| compound | space group | case | method | remark | result |
|---|---|---|---|---|---|
| polar Pca2₁ phase of ZrO2 with 12.5 cat.% Ti | - | ε = 0% (biaxial), (001) film, Zr28Ti4O64 SQS supercell, uniform P reversal, spacer and polar layers trading places | HSE06 on r²SCAN+rVV10 geometries | not checked against measurements | switching barrier 24.4 meV per formula unit |
| reaction Ti(N(CH3)2)4* → Ti(CH3NCH2)(N(CH3)2)3* + H* on Si-terminated C54-TiSi2(111) precovered with 13.2 H per nm² | - | surface cell area 1.82 nm² | rev-vdW-DF2 | this method missed its lab check on clean surfaces' barriers; the surface itself rearranges; the layer rearranges into a lower form than its reference; the layer has a lower arrangement that the search missed; counts from the reactant's rearranged layer; the search may have missed a lower arrangement of the layer; may include a further rebuilding of the surface | activation barrier from the adsorbed reactant 1.18 eV |
| fluorinated m-HfO2(-111) (18.3 F/nm²) | - | recoil ejection of HfF from the surface, one trajectory at a recoil energy of 22.25 eV, collective outward-normal kick to HfF including bridging ligands, 4 Hf-O, 3 Hf-F and 1 F-Hf surface bonds, Hf 2.72 Å below the highest atom, 1.31 nm² cell, 0 K, departing species defined as the kicked atoms and any ligands hanging on them, excluding any that split off | r²SCAN molecular dynamics | may be off, as the trajectory didn't conserve energy well | kinetic energy of the departing fragment along the normal (at 12.83 fs) 19.60 eV; kinetic energy of the departing fragment along the normal (at 23.25 fs) 16.61 eV; kinetic energy of the departing fragment along the normal (at 36.81 fs) 13.82 eV; kinetic energy of the departing fragment along the normal (at 50.22 fs) 11.81 eV; kinetic energy of the departing fragment along the normal (at 64.62 fs) 11.85 eV; kinetic energy of the departing fragment along the normal (at 79.71 fs) 11.50 eV |
| Br-terminated Ge(100)-(2×1) (one Br per dimer atom) | - | etch step (*Ge)2GeBr2 + HCl(g) → (*Ge)GeBr2Cl + *GeH (HCl breaking the Ge-Ge back bond; once the site has reacted with 1 Br2), 1.28 nm² surface cell | r²SCAN+rVV10 | includes the strain of a crowded layer; one ligand starts as a bridge to another atom | zero-point correction to the adsorption energy before reaction 0.02 eV |
| amorphous In-Ga-Zn oxide (In:Ga:Zn = 2:1:3) | - | O atom (bonded to 3 In at 2.08 to 2.13 Å), defect-free, quenched sample 5 | LAK on r²SCAN geometries | such values missed their lab check; a learned potential made the glass | quadrupole coupling C_Q of ¹⁷O 5.44 MHz |
| PtSSe (S/Pt/Se, bottom to top) atop monolayer ZrS2, AbC BaC stacking | - | registry given bottom first, anions in caps, strained to a shared lattice constant a | optB86b-vdW | not checked against measurements | valence band maximum relative to the vacuum above -5.556 eV; conduction band minimum relative to the vacuum above -4.953 eV |
| wurtzite AlN | - | K_Al center, charge -1, spin 1/2, about Cs symmetry, nucleus: K with 5 N at 2.29 to 3.10 Å, part of the defect, 2.29 Å from the atom with the most spin | r²SCAN on HSE06 geometries | the isotropic part lacks core polarization | isotropic ³⁹K hyperfine coupling a 9.80 MHz; axial ³⁹K hyperfine coupling b (A∥ = a + 2b) 7.60 MHz |
| cubic AsB | F-43m, #216 | I_As center | DFT-HSE06 | - | zero phonon line (hole capture at charge +1) 0.97 eV; relaxation energy (hole capture at charge +1) 0.24 eV; mean phonon energy (hole capture at charge +1) 65 meV; lower bound on the Huang Rhys factor (hole capture at charge +1) 3.6; classical barrier to nonradiative capture (hole capture at charge +1) 0.56 eV; emission peak if radiative (hole capture at charge +1) 0.73 eV |
| hexagonal Ru | P6_3/mmc, #194 | interstitial B paired with interstitial C, 96-atom host supercell | PBEsol on rescaled r²SCAN geometries | not checked against measurements; may not be converged with the cell's size | binding energy (of the most stable configuration found, positive if they attract) 0.038 eV |
| boron adatom on rhodium (110) | - | - | transition-state theory on PBEsol | the same calculation in r2SCAN+rVV10 missed its lab check on barriers | rate per path of hopping in the second easiest direction (25 °C) 2.4e-11 s⁻¹; rate per path of hopping in the second easiest direction (100 °C) 1.3e-06 s⁻¹; rate per path of hopping in the second easiest direction (250 °C) 0.31 s⁻¹; rate per path of hopping in the second easiest direction (400 °C) 300 s⁻¹ |
| amorphous In-Ga-Zn-O (In:Ga:Zn = 1:4:1) | - | O atom (neighbours Ga at 1.84 Å (which has 4 O), Zn at 2.04 Å (5 O), Ga at 2.18 Å (5 O), In at 2.27 Å (6 O)), quenched sample no. 5, free of defects | DFT-r2SCAN | not checked against measurements; a learned potential made the glass | initial-state O 1s binding-energy shift (relative to its element's mean in the defect-free film) -0.43 eV |
| gaseous LaCl2(OEt) | - | name: dichloro(ethoxo)lanthanum | ωB97M-V without VV10//ωB97X-D3(BJ) | - | dipole moment 4.22 D |
| O_i at the a-SiO2/a-InGaZnO4 interface (model no. 2) | - | site in a-SiO2 at 0.4 Å from interface no. 2, bound to 2 O in the +2 state and to 1 Si plus 2 Zn in the -2 state | DFT-HSE06 | one site in one model; includes a wider rearrangement of the stack; this method missed its lab check; includes rebonding | mass-weighted displacement ΔQ between the charge states (0/-1) 19.6 amu^½ Å |
| Mg substituting for Al at the Σ5 (310)[001] symmetric tilt grain boundary in CsCl-type IrAl | - | one solute atom per 0.85 nm² | DFT-PBEsol | not checked against measurements | segregation energy from a substitutional site in bulk IrAl (negative if bound) (most stable site) 0.03 eV |
| 2H-WSe2 (space group P63/mmc) with V replacing 4.17% of the W atoms (6.7×10²⁰ cm⁻³) | - | neutral dopants periodically arranged in the layered bulk, cell fixed to the undoped r2SCAN+rVV10 one, spin-orbit interaction omitted | LAK on r²SCAN+rVV10 geometries | not checked against measurements | band velocity relative to the undoped band's (corrected for the array's band folding, at the Fermi surface) 0.93; spectral weight kept by the unfolded band (at the Fermi surface) 81 %; share of the band on V (at the Fermi surface) 14 %; share of the band on the replaced atom before doping (at the Fermi surface) 3.1 % |
| N_O defect in a-In-Ga-Zn-O with a cation ratio of In:Ga:Zn = 2:3:1 | - | O site originally coordinated by Ga (1.98 Å) and three In (2.14, 2.20, 2.28 Å), EF at the CBM, referenced to ½N2 and ½O2 | HISS | a learned potential made the glass; not checked against measurements, and a related check on crystals missed; one site in one model | formation energy (charge +1) 5.14 eV |
| wurtzite GaN | - | Ca_Ga-Ge_Ga complex, charge +1, spin 1/2, about C1 symmetry, nucleus: Ga with 4 N at 1.93 to 1.95 Å, 3.37 Å from the atom with the most spin | DFT-HSE06 | - | quadrupole coupling eQVzz/h of ⁶⁹Ga -3.97 MHz; field-gradient asymmetry η 0.37; net spin on the atom (in its Voronoi cell) -0.002 electrons; net s spin on the atom (in its PAW sphere) -0.001 electrons; net p spin on the atom (in its PAW sphere) -0.001 electrons |
| tetragonal Al2AsSb | P-4m2, #115 | C_i center, ordered alloy | r²SCAN+rVV10 with HSE06 band edges | a lower state may be missing | highest stable charge 1 e; lowest stable charge -1 e |
| bare Cu(111) | - | C atom (bonded to 3 H and C; one of 12 alike) of intact adsorbed Hf(OtBu)4, coverage 0.67 per nm² | r²SCAN+rVV10 | - | bond length C-H 1.09 Å; bond length C-C 1.53 Å; height above the adsorbate-free surface's top heavy atom 4.6 Å |
| amorphous indium-zinc oxide (1:2 In:Zn) | - | O atom (bonded to 2 In and 1 Zn; to 2 In and 2 Zn without the defect; 2.85 Å from the defect) at interstitial H (charge -1; as H on metal; nearest metals Zn at 1.8 Å, In at 1.9 Å, In at 2.3 Å, Zn at 2.8 Å and Zn at 3.2 Å) | DFT-r2SCAN | not checked against measurements; a learned potential made the glass; usually not the lowest form at this charge; includes a lasting rearrangement of the glass; without the cell's charged background, about 0.2 eV higher per unit of positive charge; with the core hole its sign may differ | initial-state O 1s binding-energy shift (relative to its element's mean in the defect-free film) -0.43 eV; initial-state O 1s binding-energy shift (relative to the same atom without the defect) 0.02 eV |
| two-layer MgCl2 in parallel orientation (bottom layer AbC, top layer BcA) | - | atomic planes listed from the bottom, A/B/C for anions and a/b/c for cations | r²SCAN+rVV10 | not checked against measurements | energy relative to AbC AbC stacking -0.26 meV per unit cell |
| tetragonal PTa | I4_1md, #109 | freestanding (001) thin film (t = 1.14 nm), 8-atomic-layer asymmetric slab, ordered Cl adsorption on the Ta-terminated top side at 9 × 10¹⁴ atoms/cm², 300 K, conduction along the high-conductance in-plane <100> axis | PBEsol on rescaled r²SCAN geometries | not checked against measurements | ballistic conductance per width 6.95 G₀/nm; ballistic conductance per cross-sectional area 0.475 ×10¹⁵ S/m²; ratio to the bulk's ballistic conductance per area 9.32; ratio to the bulk's conductivity (at the same constant relaxation time) 7.21 |
| zircon (O4SiZr) | - | Y_Zr center, charge 0, spin 1/2, about C1 symmetry, nucleus: Si with 4 O at 1.60 to 1.66 Å, 1.66 Å from the atom with the most spin | PBEsol on HSE06 geometries | the defect's images may have set the spin's place; the isotropic part lacks core polarization | isotropic ²⁹Si hyperfine coupling a 16.8 MHz; axial ²⁹Si hyperfine coupling b (A∥ = a + 2b) -0.60 MHz |
| β-Si3N4(0001) surface terminated with 6.0 NH2 and 6.0 NH per nm² | - | band of the symmetric N-H stretch of weakly hydrogen-bonded NH2 bonded to Si (one mode per cell) at the reacting site before the step N-H* + B2H6 → N-B2H5* + H2, cell area 1.5 nm² | DFT-PBEsol | such values missed their lab check in r2SCAN+rVV10 | harmonic wavenumber 3367 cm-1 |